Simulation summary

At the DFT-LDA level, Al2TiHf [P4/mmm] shows a theoretical energy band gap of 0.00 eV. According to MN12-L, MgBaS2O8 [R-3] (+1.2% biaxial strain parallel to (10-10)) has a theoretical energy band gap of 6.69 eV. According to HSE06 hybrid DFT, Sn2CdPbTe4 [C2/m] has a theoretical energy band gap of 0.29 eV. At the N12 level, AsRhF6 [R-3] shows a theoretical energy band gap of 1.31 eV. According to HSE06 hybrid DFT, Pd5Ru [P-62m] has a theoretical energy band gap of 0.00 eV. According to HSE06 hybrid DFT, Ga2InB2P5 [R3m] has a theoretical energy band gap of 0.78 eV. At the HSE06 hybrid DFT level, NbSn2S2Se4 [P3m1] shows a theoretical energy band gap of 0.00 eV. At the HISS level, AuTi3N [Pm-3m] (under biaxial strain of +3% in the (001) plane, other dimensions fixed) shows a theoretical energy band gap of 0.00 eV.